- ordered AlSb₀.₁₂₅As₀.₈₇₅ (F4̄3m), In_Al defect, an ordered alloy, on the 16e site with 4 As neighbours at a mean 2.48 Å: DFT-r2SCAN Bader charge on In for defect charge state q = 0 0.85 e